Computed values

DD-PBE0 predicts that interstitial H in amorphous In-Hf oxide (In:Hf = 5:1) (155-atom sample no. 3, Fermi level at the conduction band minimum, against ½H2) (remark: a learned potential made the glass; not checked against measurements; includes a lasting rearrangement of the glass) has a minimum E_form over sites (q = -1, hydroxyl next to 2 trapped electrons) of 0.17 eV.